DFT results

r2SCAN+U run on MoO2 in Pnma finished: Mo-4d N(EF) per eV per Mo atom = 0.11, O-2p N(EF) per eV per O atom = 0.036
DFT-r2SCAN run on NiIrGe2 in Pmn2_1 finished: stiffness coefficient c11 = 249 GPa, stiffness coefficient c12 = 139 GPa, stiffness coefficient c13 = 110 GPa, stiffness coefficient c22 = 317 GPa, stiffness coefficient c23 = 134 GPa, stiffness coefficient c33 = 224 GPa